Task: estimate the DFT (PBEsol) result for a sheet of SnCrTe3 (on the lattice of GeCrTe3).
Answer: net spin moment 0.58 Bohr magnetons per atom

Task: estimate the revPBE result for BiIn₃Se₂Te₄ in #44.
Answer: volume per atom 31.8 A^3/atom

Task: estimate the PBE+D4 result for HgAlInS2Se2 in C2.
Answer: calculated direct band gap 1.276 eV

Task: estimate the DFT (r2SCAN) result for PtNi₃Al₄ in #123 (applied [001]–[110] shear of +5.4%).
Answer: DOS near E_F (about ±0.2 eV) 0.392 states/eV per atom, strain energy E_s 12.84 meV/atom and shear stress σ_s 6.382 GPa

Q: What does optB88-vdW give for Ca2BiTaO6 in I4/m (at 8 GPa)?
A: The hole effective mass m_h* harmonically averaged over directions is 0.514 m0.

Task: estimate the DFT (PBEsol) result for MnTe in #194 (under an applied pressure of 2 GPa).
Answer: lattice parameter a 3.903 Å, lattice parameter c 6.078 Å, density 7.562 g cm⁻³, average nearest-neighbor distance 2.718 Å, min. Mn–1NN distance 2.718 Å and longest center-to-vertex distance in the Mn coordination polyhedron 3.039 Å
In the lab, MnTe (NiAs type (B8), P63/mmc) at ambient pressure shows a = 4.13, c = 6.71 Å. In the lab, MnTe (hexagonal, P63/mmc) at ambient pressure shows a density of 6 g/cm³ (298 K).

Task: estimate the WC result for K₂PdC₂ in #164 (-2.25% biaxial strain parallel to (101̄0), zero out-of-plane strain) (remark: doubtful).
Answer: effective mass of electrons 0.33 m0

Q: What does PBE+D3(BJ) give for ordered GaTe₀.₅Se₀.₅ in #160 ((0001) plane strained biaxially by +1%) (remark: without LO-TO splitting)?
A: The highest optical phonon frequency at Γ is 283 1/cm.

Q: What does DFT (LDA) give for TiNiSi₄ in #38 (under an applied pressure of 7.5 GPa) (remark: doubtful: the average over energy may be far from the value at the Fermi level itself, and can even change the other way)?
A: The DOS near E_F (about ±0.2 eV) is 0.551 states/eV per atom.

Task: estimate the CHGNet 0.3.0 (machine-learned potential) result for La2ScAlO6 in P4/mmm (at 6 GPa).
Answer: volume per atom 11.9 A^3/atom

Q: What does DFT (r2SCAN) give for TaWCo in #156?
A: The DOS near E_F (about ±0.2 eV) is 0.959 states/eV per atom, the average Fermi velocity is 2.921 10⁵ m/s, the spin polarization near the Fermi level is -31.67 % and the maximum site-projected spin moment is 1.559 Bohr magnetons.

Task: estimate the LDA+SOC result for Os in #194.
Answer: average Fermi velocity 7.524 10⁵ m/s